- Pd5Ag2Bi (space group C2/m, monoclinic): r2SCAN lattice parameter a 5.843 Å, b-axis length 5.843 Å, lattice constant c 8.300 Å
- Y3AsS2 (space group P-3m1, trigonal), (10-10) face, 13.6 Å slab: HSE06 (remark: doubtful: it includes the strain energy of another functional's geometry) surface energy 1.15 J/m²
- ordered W0.5Mo0.5S2 (space group Amm2, orthorhombic): r²SCAN+D3(BJ) lattice parameter a 3.176 Å, b-axis length 12.54 Å, lattice constant c 5.482 Å
- HfZr2S6 (space group R-3, rhombohedral), ultrathin sheet, number of layers: 2: vdW-DF3-opt2 ionization energy 6.57 eV
- CuCd2GaS4 (space group Cm, monoclinic): PBEsol volume per atom 21.3 Å3/atom
- NbMoS2Se2 (space group Pm, monoclinic), neutral V_{S} (site 1 of 4), 24-atom host supercell: r2SCAN DOS within ~0.4 eV of E_F 0.458 states/eV per atom
- Pt11Al5 (space group P2/m), Pd substituting for Pt (site 1 of 7), 1 in 22: HSE06 (remark: doubtful: it includes the strain energy of another functional's geometry) substitutional energy 0.10 eV
- Hf2ZrCoCu2Al3 (space group Amm2, orthorhombic), (110) face, 7.5 Å slab: r2SCAN ⟨d_NN⟩ 2.510 Å, vertical distance between the film's topmost and bottommost nuclei 6.742 Å, minimum interatomic distance 2.430 Å
- MoCo2 (space group P63/mmc, hexagonal), (10-10) face, 12.0 Å slab: MS1 DOS within ~0.2 eV of E_F 0.971 states/eV per atom, spin polarization around the Fermi energy -8.86 %, largest atomic spin magnetic moment 1.731 μB
- MoNi3 (space group Pmmn, orthorhombic), (001) face, 4.4 Å slab: AM05 DOS within ~0.2 eV of E_F 0.783 states/eV per atom
- heazlewoodite-type Ni3Se2, (10-10) face, 5.1 Å slab: PBEsol surface energy 1.02 J/m²
- MgZnSeTe (space group R3m), Br substituting for Se, 1 in 16: r2SCAN lattice parameter a 4.280 Å, lattice constant c 21.06 Å, ⟨d⟩ from the doped site to its 4 NNs 2.814 Å, relative variation of the volume per atom 0.788 %